First-principles data

PBEsol run on gamma-CuI, at a pressure of 0.5 GPa finished: bulk modulus B_0 = 53 GPa [observed: CuI (F-43m) at ambient pressure: bulk modulus 35.5 GPa]
MACE-MPA-0 (machine-learned potential) run on rhombohedral ordered Zr₀.₅Ti₁.₅Mo₃Cr in #160 (remark: without LO-TO splitting) finished: ω_max(Γ) = 250 cm⁻¹
r2SCAN run on rhombohedral Na₂ScInCl₆ in #146 finished: volume per atom = 27.0 Å3/atom
r²SCAN+rVV10 run on orthorhombic Ba₂PbF₆ in #71 finished: volume per atom = 18.6 Å3/atom
MACE-MPA-0 (machine-learned potential) run on cubic VMnIn₂ in #216 finished: formation energy from the elements = 0.41 eV/atom
r²SCAN+SOC run on orthorhombic BaAgZn₂Ga in #44, at a pressure of 4 GPa finished: volume per atom = 21.2 Å3/atom
r²SCAN+SOC run on Fr2AuScBr2Cl4 in I4/mmm finished: volume per atom = 33.1 Å3/atom
r²SCAN+rVV10 run on rhombohedral TlSnCl₃ in #148 finished: volume per atom = 31.3 Å3/atom
r2SCAN run on MgCdS2 in P-4m2 finished: a = 4.086 Å, cell parameter along the c axis = 5.739 Å, crystal density = 3.481 g/cm3, mean nearest-neighbor separation = 2.474 Å, closest interatomic contact involving cadmium = 2.545 Å
r2SCAN run on orthorhombic Li₃VSe₂Te₂ in #35 (remark: without LO-TO splitting) finished: ω_max(Γ) = 422 cm⁻¹
PBEsol run on tetragonal Y₄RuCo in #97 finished: volume per atom = 22.9 Å3/atom
LDA run on hexagonal CrN in #187 finished: electronic density of states near the Fermi level (within about 0.2 eV) = 0.643 states/eV per atom, mean Fermi speed = 3.554 10⁵ m/s